DFT results

monoclinic zirconia (P2_1/c), complex formed by titanium on the zirconium site and lanthanum on the zirconium site, charge -2, spin 1/2, about C1 symmetry, nucleus: O with 3 Zr at 2.14 to 2.25 Å and 1 Ti at 2.17 Å, 2.17 Å from the atom with the most spin by hybrid DFT (HSE06) => ¹⁷O isotropic hyperfine coupling constant 2.38 MHz, ¹⁷O anisotropic HFCC A_aniso (A∥ = A_iso + 2A_aniso) -2.25 MHz, ¹⁷O quadrupolar coupling constant CQ -0.53 MHz, quadrupole asymmetry parameter 0.74, integrated spin magnetization in the atom's Voronoi volume 0.019 electrons, p-projected spin magnetization within the atom's PAW sphere 0.003 electrons
monoclinic hafnium oxide (P2_1/c), complex formed by interstitial hydrogen and tantalum on the hafnium site, charge +1, spin 1/2, about C1 symmetry, nucleus: O with 1 H at 1.91 Å, 1 Ta at 2.06 Å and 2 Hf at 2.08 to 2.14 Å, 2.06 Å from the atom with the most spin by DD-PBE0 on HSE06 geometries (remark: this charge is never the stable one) => ¹⁷O isotropic hyperfine coupling constant 3.41 MHz, ¹⁷O anisotropic HFCC A_aniso (A∥ = A_iso + 2A_aniso) -3.87 MHz, ¹⁷O quadrupolar coupling constant CQ -1.71 MHz, integrated spin magnetization in the atom's Voronoi volume 0.040 electrons
alpha-alumina, selenium on the oxygen site, charge +1, spin 1/2, about C2 symmetry, nucleus: O with 4 Al at 1.83 to 2.11 Å, 2.77 Å from the atom with the most spin, mean of 2 alike by PBEsol on HSE06 geometries (remark: this charge is never the stable one) => ¹⁷O isotropic hyperfine coupling constant -4.95 MHz, ¹⁷O anisotropic HFCC A_aniso (A∥ = A_iso + 2A_aniso) -2.92 MHz, ¹⁷O quadrupolar coupling constant CQ 2.28 MHz, integrated spin magnetization in the atom's Voronoi volume 0.017 electrons
HfZrO4 (Pc), La on Hf's site next to Ta on Hf's site, polar orthorhombic phase, Hf and Zr in alternate (001) planes, charge -1, spin 1/2, about C1 symmetry, nucleus: O with 1 Ta at 2.09 Å, 2 Zr at 2.13 to 2.26 Å and 1 Hf at 2.27 Å, 2.09 Å from the atom with the most spin by r2SCAN on HSE06 geometries (remark: in a test radical the isotropic part was over 25% off the all-electron value) => ¹⁷O isotropic hyperfine coupling constant -0.24 MHz, ¹⁷O anisotropic HFCC A_aniso (A∥ = A_iso + 2A_aniso) -2.13 MHz